First-principles data

DFT-HSE06 gives H at an interstitial site in rock-salt PbSe a distance from the H atom to its nearest neighbour, Se (charge +1) of 1.50 Å and a distance from the H atom to its nearest neighbour, Pb (charge -1) of 2.21 Å.